When LuO3V perovskite is calculated with rMS-RPBEl, the total magnetic moment per atom is 0.40 Bohr magnetons per atom.
When a neutral Ga vacancy defect (VGa) in Al7GaN8 (Amm2) (64-atom cell, chemical potentials of the pure elements) is calculated with LDA (remark: doubtful: it includes the strain energy of another functional's geometry), the E_form is 6.27 eV.
When SrMg2Zn2 (I4/mmm) is calculated with r²SCAN+SOC, the density of states within about 0.4 eV of the Fermi energy is 0.564 states/eV per atom.
We ran BEEF-vdW on the (100) surface of Ti2WGe2 (P4/mbm) (13.2 Å film) (remark: doubtful: it includes the strain energy of another functional's geometry) and found that its surface energy is 2.14 J m⁻².
When a (100) slab of LiNaO4Se (I-4) (5.3-Å-thick slab) is calculated with HSEsol, the ionization potential is 7.86 eV.
When Cu on the Zn site (CuZn) (site 2 of 5) in Cd2Te7Zn5 (P1) (substitution level 1/10) is calculated with HSE (remark: doubtful: it includes the strain energy of another functional's geometry), the substitution energy E_sub is 1.48 eV.
When a (010) slab of BeCdHgTe3 (Cm) (8.7-Å-thick slab) is calculated with r²SCAN, the ionization potential is 5.41 eV.
When the (100) surface of NaAsS2 (C2/c) (13.2 Å film) is calculated with r²SCAN, the surface energy is 0.31 J m⁻².
We ran GGA-PBEsol on a (001) slab of ErSiTi (P4/nmm) (7.5-Å-thick slab) and found that its density of states within about 0.2 eV of the Fermi energy is 3.015 states/eV per atom, its spin polarization near the Fermi level is -69.02 % and its highest spin moment of any atom is 2.484 μ_B.
We ran optB88-vdW on a neutral Si vacancy defect (VSi) (next to 4 Mo, 1 Nb and 5 Si) in Mo2NbSi8W (I4/mmm) (24-atom cell, chemical potentials of the pure elements) (remark: doubtful: it includes the strain energy of another functional's geometry) and found that its E_form is 2.53 eV.
When a (100) slab of Cs2H4Ni (I4/mmm) (6.1-Å-thick slab) is calculated with LDA, the CBM depth below vacuum is 1.10 eV.
We ran GGA-PBEsol on a neutral Zn interstitial in Zn3Al2Sn3N8 (Pm) (32-atom cell) and found that its density of states within about 0.4 eV of the Fermi energy is 0.060 states/eV per atom.
We ran r²SCAN+D3(BJ) on a sheet of α-SnO (P4/nmm) (3 layers) and found that its CBM depth below vacuum is 3.75 eV. As measured, SnO (P4/nmm) has an electron affinity of 3.8 eV (printed film about 4 nm thick, UPS).
When a sheet of Pt3TeS5 (Cm) (1 layer) is calculated with rVV10, the cleaving energy is 0.48 J m⁻².
When a (010) slab of I5InTl4 (Immm) (13.7-Å-thick slab) is calculated with HSE, the calculated bandgap energy is 2.86 eV.
When CoGa2Y2 (C2/m) is calculated with r²SCAN (remark: doubtful: it includes the strain energy of another functional's geometry), the formation enthalpy is -0.56 eV/atom.
When a neutral S vacancy (next to 2 Mo and 1 Ta) in a sheet of TaMo2S6 (27-atom cell, from the pure elements) is calculated with r²SCAN, the E_form is 2.92 eV.
We ran GGA-PBEsol on the (100) surface of HfCu4Zn4 (I4/mmm) (12.6 Å film) and found that its density of states within about 0.2 eV of the Fermi energy is 0.402 states/eV per atom.
We ran GGA-PBEsol on PRhY (I4_1md) and found that its average volume per atom is 18.0 Å³ per atom.
We ran MGGAC on a 2D form of I7Ta3Te (P6_3mc) (1-layer slab) (remark: doubtful) and found that its CBM depth below vacuum is 4.74 eV.
We ran r²SCAN+D3(BJ)-ATM on Sn on the Ga site (SnGa) (9-fold site) in Ag6CaGa4 (P-6m2) (substitution level 1/12) and found that its substitution energy E_sub is 0.40 eV.
When In substituting for Sn in orthorhombic SrSnO3 (Pnma) (1 in 8) is calculated with optB88-vdW, the calculated largest energy gap near the Fermi level is 1.784 eV and the calculated energy separation between the highest filled and lowest empty states is 0.000 eV. In experiments on undoped SrSnO3 (perovskite, Pnma), the optical gap is 4.06 eV.
When a neutral Ba vacancy defect (VBa) in BaSiSr (F-43m) (24 atoms/cell) is calculated with LDA (remark: doubtful), the net magnetic moment of the simulation cell (spin only) is 0.405 μ_B and the highest spin moment of any atom is 0.045 μ_B.
When a neutral Se vacancy defect (VSe) (site 2 of 3) in Pb7S3Se3Te (P1) (28 atoms/cell) is calculated with HSE, the avg. 1NN radial relaxation around the defect (+ outward, − inward) is -0.104 Å and the maximum host-atom displacement is 0.424 Å.
We ran DD-r²SCANH on Cd5MgTe6 (P-4m2) and found that its calculated largest energy gap near the Fermi level is 2.059 eV and its calculated energy separation between the highest filled and lowest empty states is 2.059 eV.
When a (100) slab of As3BrHg2 (C2/c) (8.0-Å-thick slab) is calculated with LDA, the calculated bandgap energy is 1.36 eV.
When a neutral Co-on-Ti antisite (site 2 of 3) in Ti3Nb3Co7 (R3m) (52-atom cell, from the pure elements) is calculated with GGA-PBEsol, the E_form is 0.84 eV.
When a 2D form of SbTe2Ti2 (R-3m) (2-layer) is calculated with rVV10, the density of states within about 0.2 eV of the Fermi energy is 0.739 states/eV per atom.
We ran LDA on a 2D form of Mo2SSeTe2 (Cm) (1-layer slab) (remark: doubtful) and found that its ionization potential is 5.37 eV.
When a neutral Cs interstitial in Cs3CdCl5 (I4/mcm) (36-atom cell, from the pure elements) is calculated with MS0 (remark: doubtful: it includes the strain energy of another functional's geometry), the E_form is 0.59 eV.
When Mg2RhAu (Fm-3m) is calculated with MS1, the density of states within about 0.2 eV of the Fermi energy is 0.468 states/eV per atom and the mean carrier speed at the Fermi energy is 5.856 10⁵ m/s.
When Cs2Cu2SSe (Amm2) is calculated with GGA-PBEsol, the bulk modulus K is 17 GPa.